Simulation summary

The (0001) surface plane of Na₃As in P6₃cm, #185 was studied in r2SCAN+rVV10, where its surface energy equals 0.40 J/m2.
A Fe atom occupying an Al lattice site (FeAl) in Al₂Sr₂S₅ in P4₁2₁2, #92 was studied in r2SCAN, against HSE06's band edges, where its defect's donor level, below the conduction-band bottom equals 3.87 eV, its defect's deepest level, from the nearer band edge equals 2.00 eV and its defect's acceptor level, above the valence-band top equals 2.40 eV.
Within r2SCAN meta-GGA, Li2CuAl in F-43m is found to have a bulk modulus of 58 GPa.
Within r2SCAN meta-GGA, Ni₉SiTe₂ in P4mm, #99 (remark: the magnetic order is undecided) is found to have a net magnetic moment of 0.19 μB/atom.
Within HSE06 hybrid DFT, Zn₄Li₆Si₃O₁₃ in P6₃, #173 is found to have a net magnetic moment of 0.00 μB/atom.
Within r2SCAN meta-GGA, Mg₅Ca₃S₈ in R3̄m, #166 is found to have a density of 2.65 g/cm³, an energy above competing phases of 36 meV/atom and a cohesive energy of 4.33 eV/atom.
Within r2SCAN+rVV10, InSbO₄ in P2₁/c, #14 is found to have a bulk modulus of 195 GPa.
CrAl₃Ac₄O₁₂ in Im3̄m, #229 was studied in r2SCAN meta-GGA, where its formation energy equals -3.49 eV/atom.
Within B3LYP, Zn₈Cu₁₆LaGe₇S₃₁Cl in Cm, #8 is found to have a calculated band gap of 1.66 eV.
Within HSE06 hybrid DFT, AlZn₂Mg₅SbTe₇ in Pmm2, #25 (carriers: holes) is found to have a hole mass in HSE06, in the lightest direction of 0.19 mₑ, an assured density-of-states mass of the holes in HSE06 of 0.72 mₑ, a complexity factor of the holes in HSE06 of 2.1, an assured complexity factor of the holes in HSE06 of 2.1 and a least vertical distance from the holes' band to the next, near its edge, in HSE06 of 0.09 eV.
Within r2SCAN meta-GGA, BePt₂Li in Fm3̄m, #225 is found to have a shear modulus of 92 GPa and a Young's modulus of 236 GPa.
Within HSE06 hybrid DFT, Al₆In₆Ba₃Si₆O₃₂F₂ in P1̄, #2 is found to have a calculated least direct gap of 3.90 eV and a calculated band gap with spin-orbit coupling of 3.89 eV.